Q: What does HSE06 give for CsMgF3 (P6_3/mmc, No. 194)?
A: The computed smallest direct band-gap energy E_g,dir is 8.74 eV, the D_calc is 3.87 g/cm^3 and the formation energy with respect to competing phases is 14 meV per atom.

Task: estimate the HSE06 result for Na6CaPdSc2O8 (P-1, No. 2).
Answer: computed smallest direct band-gap energy E_g,dir 3.60 eV and computed fundamental gap including spin–orbit effects 3.45 eV

Task: estimate the HSE06 result for Cs2CuTaSe4 (Fddd, No. 70).
Answer: computed smallest direct band-gap energy E_g,dir 2.91 eV

Task: estimate the HSE06 result for Pb2SnO6 (C2/m).
Answer: computed smallest direct band-gap energy E_g,dir 1.58 eV